Simulation summary

[DFT (PBEsol)] wurtzite GaSb (P63mc), (11-20) surface, 6.5 Å film: CBM depth below vacuum = 4.5 eV [lab value: GaSb (F-43m): electron affinity 4.06 eV (approximate value)]
[DFT (PBEsol)] (100)-oriented Ga2NP surface (No. 31), 5.2 Å film: ionization potential = 5.6 eV
[PBE+D3(BJ)] Janus SnSSe (No. 156), sheet, 2 layers: mh* (harmonic average over directions) = 0.413 m_e
[DFT (PBEsol)] GaAl3O6 (No. 146), point defect Sn_Al (site 3 of 3), 1 in 12: energy of substitution = 6.5 eV
[DFT (PBE)] TaWMo (Fmm2), (100) surface, 6.4 Å film (remark: doubtful: it includes the strain energy of another functional's geometry): surface energy = 3.6 J m⁻²
[DFT (PBE)] AlMn2VO6 (No. 146) (remark: not the ground state): ΔEf = -2.1 eV/atom
[WC] Hg4Se3Te (No. 156), point defect Bi_Hg (site 1 of 4), 1 in 16 (remark: doubtful: it includes the strain energy of another functional's geometry): energy of substitution = 1.1 eV
[rVV10] 3R-MoSe2 (R3m), sheet, 2 layers: mh* (harmonic average over directions) = 1.299 m_e
[DFT (PBEsol)] (11-20)-oriented Nb2CN surface (No. 156), 6.5 Å film: surface energy = 1.7 J m⁻²
[BLYP] ZrHfO4 (No. 88): energy of mixing ΔE_mix (reference states: ZrO2 and HfO2, both in space group P42/nmc) = 0.466 meV atom⁻¹
[DFT-LDA] (110)-oriented GaAgTe2 surface (No. 122), 11.1 Å film: ionization potential = 5.4 eV
[DFT (PBE)] InAl2B3N6 (No. 8) (remark: doubtful: it includes the strain energy of another functional's geometry): ΔEf = -0.7 eV/atom
[PET-OMat-S (machine-learned potential)] wolframite-type TaScO4, point defect Ca_Sc, 1 in 4: energy of substitution = 3.4 eV
[optB88-vdW] ZrBaO3 (No. 140), point defect V_Zr^×, 30-atom cell, from the pure elements (remark: doubtful: it includes the strain energy of another functional's geometry): formation energy = 16.8 eV
[r2SCAN meta-GGA] Ga4TeSeS2, sheet: unit cell dimension a = 3.763 Å, average nearest-neighbour interatomic distance = 2.430 Å, height difference Δz between the highest and lowest atoms = 4.853 Å, average bond length from Se to its 3 closest atoms = 2.440 Å, average bond length from Te to its 3 closest atoms = 2.607 Å
[DFT (PBEsol)] Al3GaN4 (No. 215), point defect V_Ga^×, 32-atom cell: net magnetic moment of the simulation cell (spin only) = 3 μB, largest local spin magnetic moment μ_spin = 0.444 μB
[DFT (PBEsol)] Ti3WSi3Ge (No. 6), point defect Al_Si (next to 4 Ge, 2 Si, 4 Ti and 2 W), 8.33% Al: average DOS within approximately ±0.4 eV of the Fermi level = 0.603 states/eV per atom
[MACE-MPA-0+D3(BJ) (machine-learned potential)] LiNaCO3 (No. 12): maximum phonon frequency at Γ (simulation cell) = 1415 1/cm
[DFT (PBE)] Na2ClF (No. 123): bulk elastic modulus = 30 GPa
[DFT (PBEsol)] (11-20)-oriented TiBi2MgO6 surface (No. 148), 5.6 Å film: CBM depth below vacuum = 2.2 eV
[DFT (PBE)] Li2SrHfGe2 (P-62m): unit cell dimension a = 6.929 Å, c lattice constant = 8.879 Å
[PET-OMAD-S (machine-learned potential)] TeS3 (No. 229), point defect P_Te, 1 in 8: energy of substitution = -0.1 eV
[MACE-MPA-0 (machine-learned potential)] HfTi3N2 (Amm2), C substituting for N (next to 1 Hf and 5 Ti), 1 in 8: energy of substitution = 2.0 eV
[HSE03] (001)-oriented Ru2GeSi surface (No. 4), 4.8 Å film: electron work function = 4.8 eV